Q: What does r²SCAN on HSE06 geometries give for a carbon interstitial (C(i)) in diamond cubic Si (Fd-3m, no. 227) (charge +1, spin 1/2, about C2v symmetry, nucleus: C with 3 Si at 1.77 to 1.85 Å, part of the defect and with the most spin)?
A: The Voronoi spin population of the atom is 0.538 electrons.

Q: What does LAK on r²SCAN geometries give for a Ga atom (bonded to 4 O at 1.83 to 1.91 Å) in amorphous InGaZnO4 (defect-free, quenched sample 2) (remark: such values missed their lab check; a learned potential made the glass)?
A: The ⁷¹Ga C_Q is 16.6 MHz.

Task: estimate the DFT (PBEsol) result for rutile-structured TiO2 with Ti-site Te substitution (1 in 16 f.u.) (stress-free, space group Cm, the ideal rutile cell's axes a ≤ b) (remark: not checked against measurements; functionals disagree on how polar it is; undoped rutile TiO2 comes out much too soft; includes local shifts around the defects).
Answer: mean Ti polar displacement ⟨u_a⟩ 0.015 angstrom, average b-axis polar displacement of titanium atoms 0.015 angstrom and mean Ti polar displacement along the c axis 0.042 angstrom

Task: estimate the transition-state theory on r²SCAN+rVV10 result for (1-ethyl-1,4-cyclohexadiene)(ethylbenzene)ruthenium adsorbed on a full inhibitor layer of bis(dimethylamino)dimethylsilane (bound by SiMe2(NMe2)2 + H* → SiC4H12N* + C2H7N; 0.7 per nm²) on methylated amorphous SiO2 with 2.8 Si-CH3/nm² and 1.4 OH/nm² (model of SiOCH) (in-plane cell area 1.45 nm², pressure of the gas 10 Pa) (remark: not checked against measurements; one patch of a glass that a learned potential made; the slab may have a lower form; with estimated vibrations).
Answer: log10 of the equilibrium site occupancy (fraction of sites) by the intact molecule at 250 °C, neglecting reactions -9.1

Q: What does r²SCAN+rVV10 give for HfCl4 adsorbed on a full inhibitor layer of acetic acid (bound by AcOH + OH* → C2H3O2* + H2O; 6.7 per nm²), less one molecule per cell, on amorphous HfO2 surface with an OH density of 6.7 nm⁻² (1.19 nm² supercell) (remark: one patch of a glass that a learned potential made)?
A: The shortest distance from the molecule's Cl to the surface's H is 2.47 angstrom, the closest Hf···O contact, Hf of the molecule to O of an inhibitor is 2.06 angstrom, the height of the precursor's Hf relative to the undisturbed layer's topmost non-H atom is 0.2 angstrom and the net Bader charge on the adsorbed molecule is -0.10 e.

Q: What does r²SCAN-D4//ωB97X-D3(BJ) give for the gas-phase dissociative electron attachment e⁻ + NiPr2 → CH3CHNCH(CH3)2 + CH3⁻ (parent molecule: diisopropylaminyl radical) (remark: not checked against measurements)?
A: The thermochemical threshold E_th(0 K) is 0.92 eV.

Q: What does CCSD(T)//ωB97X-D3(BJ) give for gas-phase negative ion formation via e⁻ + SiH2Cl2 → SiHCl2 + H⁻ (remark: not checked against measurements)?
A: The thermochemical threshold E_th(0 K) is 3.19 eV.

Q: What does r²SCAN ΔSCF on r²SCAN+rVV10 geometries give for a surface Ir atom (bonded to 9 Ir, and to O of the adsorbate; level with the adsorbate-free surface's top heavy atom) beside intact adsorbed COS on bare Ir(111) surface (areal coverage of 0.98 per square nanometer) (remark: its lab check passed, but had no case like this; at best metastable, as a reacted form is lower)?
A: The Ir 4f7/2 binding energy (referenced to the Fermi level, calibrated to one measured line) is 60.58 eV, the Ir 4f7/2 CLS relative to the substrate component is -0.23 eV, the Ir 4f7/2 CLS in the initial-state approximation, relative to the substrate peak is -0.22 eV and the final-state (screening) contribution to the Ir 4f7/2 binding energy shift from the substrate line is -0.01 eV.

Q: What does HSE06 + transition-state theory with r²SCAN prefactors give for H_i defect in amorphous Ga-Zn oxide, cation ratio Ga:Zn = 2:1 (168-atom model no. 8) (remark: a learned potential made the glass; the activation energy is too high, to judge by measurements)?
A: The log10 of the defect diffusivity in cm²/s, charge +1, 100 °C is -18.0, the log10 of the defect diffusivity in cm²/s, charge +1, 200 °C is -14.6, the log10 of the defect diffusivity in cm²/s, charge +1, 300 °C is -12.4 and the log10 of the defect diffusivity in cm²/s, charge +1, 400 °C is -10.8.

Q: What does harmonic transition-state theory on r²SCAN+rVV10//rev-vdW-DF2 give for dissociation of adsorbed SiI2CH2CHCH2 into SiICH2CHCH2* and I* on Si-terminated NiSi2(111) (remark: the same calculation in rev-vdW-DF2 missed its lab check on barriers)?
A: The lg(k_fwd/s⁻¹) at 200 °C is 6.9, the lg(k_fwd/s⁻¹) at 300 °C is 7.9, the lg(k_fwd/s⁻¹) at 400 °C is 8.6 and the log10 of the reverse rate constant in s⁻¹ at 300 °C, per site at unit coverages is 4.2.

Task: estimate the ωB97M-V/SMD//B3LYP-D4 result for Si–O bond cleavage in Si(OH)3-OSiH3 (SiO2 cluster model) by HO2⁻ in aqueous solution with the anion's O–O bond left intact (3 extra explicit H2O, [etchant] = 1 M, associative pathway) (remark: this method missed its lab check; the change with temperature is unreliable).
Answer: ΔG‡ at 80 °C (maximum rise in G from the reactants or any prior minimum) 67.7 kJ mol⁻¹ and log10 of the Eyring rate constant per bond (s⁻¹) at 80 °C and 1 M etchant 2.9

Q: What does transition-state theory on HSE06//r²SCAN+rVV10 give for a single Rh adatom on diamond(111), with one H on each top C atom (remark: the same calculation in r2SCAN+rVV10 missed its lab check on barriers; it has partly or wholly broken a bond of the surface; the prefactor is assumed, and may be tenfold off)?
A: The rate constant k_hop(25 °C) per path, easiest direction is 1.9e-06 s⁻¹, the rate constant k_hop(100 °C) per path, easiest direction is 0.013 s⁻¹, the rate constant k_hop(250 °C) per path, easiest direction is 310 s⁻¹ and the rate constant k_hop(400 °C) per path, easiest direction is 89000 s⁻¹.

Task: estimate the LAK on r²SCAN geometries result for an O atom (bonded to 2 In, 1 Ga and 1 Zn; 3.30 Å from the defect) at interstitial H (charge -1; as a hydroxyl; nearest metals Ga at 2.3 Å, In at 2.4 Å, In at 2.6 Å, Zn at 2.7 Å and In at 2.9 Å) in amorphous In-Ga-Zn oxide (In:Ga:Zn = 2:1:2) (remark: such values missed their lab check; a learned potential made the glass; metals trap two of the electrons, and in HSE06 such forms are almost never as stable as charge +1).
Answer: ¹⁷O quadrupolar coupling constant C_Q -1.97 MHz

Task: estimate the r²SCAN+rVV10 result for polar orthorhombic (Pca21) HfO2 with Ba on 3.12% of the cation sites and compensating vacancies on 1.56% of the O sites (single-domain (111) epitaxial film at +3% in-plane biaxial strain, single Hf31BaO63 SQS, 1 ∥ long axis, 3 ∥ polarization defined relative to the fluorite phase) (remark: not checked against measurements; functionals disagree widely).
Answer: piezoelectric tensor component e33 -2.28 C m⁻²

Q: What does LAK with a full core hole on r²SCAN geometries give for an O atom (neighbours Ga at 1.86 Å (which has 4 O), In at 2.06 Å (5 O), In at 2.17 Å (3 O); 3.22 Å from the defect) at an O vacancy (charge 0; the missing O was bonded to 3 In; nearest metals In at 1.4 Å, In at 2.1 Å, In at 2.2 Å, In at 3.2 Å and In at 3.6 Å) in amorphous In-Ga-Zn oxide (In:Ga:Zn = 10:1:1) (1 eV broadening, energy scale calibrated to ZnO's measured peak) (remark: not checked against measurements; a learned potential made the glass)?
A: The O K-edge absorption intensity at the top of peak 1 of 3 (as a cross section) is 1.06 Mb, the σ_abs at O K-edge peak 2 of 3 is 0.64 Mb and the O K-edge XAS peak height (absolute cross section, 3rd of 3 peaks) is 0.60 Mb.

Task: estimate the HISS result for a Si dangling bond (backed by two Si and one O) with added NH2 near the interface of HfO2 on Si(001) (0.5 Å into the Si from interface 1, the upper (001) face of Si against HfO2) (remark: one site in one model; shallow levels aren't counted; a lower structure may be missing).
Answer: most stable charge state over the full Si bandgap 0.00 e

Task: estimate the ωB97M-V//PBE0-D3(BJ) result for the gas-phase reaction SnCl3(OiPr) → SnCl3 + OiPr (remark: not checked against measurements).
Answer: bond-breaking enthalpy at 298 K 308.1 kJ mol⁻¹, Δ_rG (298 K, 1 bar) 254 kJ mol⁻¹, Δ_rG (500 K, 1 bar) 215 kJ mol⁻¹ and Δ_rG (700 K, 1 bar) 176 kJ mol⁻¹

Task: estimate the DFT (r2SCAN) result for wurtzite-type AlN with magnesium substituted on 16.7% and tin on 16.7% of the cation sites (fully relaxed Al32Mg8Sn8N48 supercell, one special quasi-random structure).
Answer: low-frequency dielectric constant for E ⊥ c, clamped cell 8.72 and low-frequency dielectric constant for E ∥ c, clamped cell 10.27

Task: estimate the transition-state theory on HSE06-D3(BJ)//r²SCAN+rVV10 result for the reaction MoCl5 → MoCl4* + Cl* at a full inhibitor layer of butanethiol (bound by BuSH + OH* → C4H9S* + H2O; 4.1 per nm²) on amorphous WO3 surface bearing 4.1 OH groups per square nanometer, a model of the native oxide on W metal (in-plane cell area 1.46 nm², pressure of the gas 10 Pa) (remark: not checked against measurements; from a constrained structure, not a true saddle; one patch of a glass that a learned potential made; the product can fall back, so it assumes a further step that takes 1 s; with estimated vibrations).
Answer: log10 of the net turnover frequency in s⁻¹ at 250 °C, neglecting competing reactions -1.8, log10 of the net turnover frequency in s⁻¹ at 400 °C, neglecting competing reactions -4.4 and log10 of the net turnover frequency in s⁻¹ at 550 °C, neglecting competing reactions -6.0

Task: estimate the r²SCAN+rVV10 result for a 3-atom Cu cluster on Ru(0001), with a full layer of H in fcc hollows (unreacted on the surface) (remark: this method missed its lab check).
Answer: energy of the heaped or upright form less the flat-lying form 0.93 eV

Task: estimate the HSE06+rVV10 on r²SCAN+rVV10 geometries result for Rh single atom + 2 V_S (adjacent, both top layer) in free-standing 1H-WS2 monolayer (remark: the same calculation in r2SCAN+rVV10 missed its lab check).
Answer: E_bind at the most favourable binding site, free-atom reference, positive when bound 4.69 eV, relative energy of the permeation transition state (reference: isolated atom) -0.74 eV, energy at the most stable site relative to an adatom on the pristine sheet -2.31 eV and energy difference between the penetration transition state and an adatom on the pristine sheet, positive if the transition state is higher 1.65 eV

Q: What does rev-vdW-DF2 give for an ordered monolayer of the phosphonic acid C18H39O3P (R-PO(OH)2 → RPO3* + H2, R = octadecyl) on clean molybdenum (110) surface (2-molecule cell, 4.09 molecules/nm²) (remark: this kind of calculation missed its lab check; such tilts were far too large)?
A: The average tail tilt angle from the surface normal is 44 °.

Q: What does r²SCAN+rVV10 give for one CO2 molecule in a-SiC:H with 42 at.% H (modeled as Si40C44H60) (static geometry at the minimum-energy site of one simulation cell, centre 2.87 Å from the closest atom of the guest-free glass, closest contact O···H = 2.44 Å) (remark: the glass is a bond-switching model; for the intact gas, which may also react with the glass)?
A: The harmonic vibrational frequency of the guest's highest mode with the glass atoms frozen is 2400 cm-1, the 2nd highest harmonic frequency of the guest (host atoms fixed) is 1350 cm-1, the harmonic vibrational frequency of the guest's 3rd highest mode with the glass atoms frozen is 640 cm-1, the 4th highest harmonic eigenfrequency of the guest with the glass immobilised is 630 cm-1, the 5th highest harmonic eigenfrequency of the guest with the glass immobilised is 90 cm-1 and the 6th highest harmonic eigenfrequency of the guest with the glass immobilised is 90 cm-1.

Task: estimate the PBE0-D3(BJ)//ωB97X-D3(BJ) result for gaseous Ni(PH3) (name: (phosphine)nickel) (remark: not checked against measurements; the double hybrid and the other functionals disagree).
Answer: IE_v 6.17 eV, EA (vertical) 0.26 eV and adiabatic electron affinity (AEA) 0.54 eV